First-principles data

We ran HSE on neutral V_{Zn} (site 3 of 5) in CuZn15 (space group #187) (supercell of 48 atoms) and found that its N(E) within ~0.4 eV of EF is 0.151 states/eV per atom.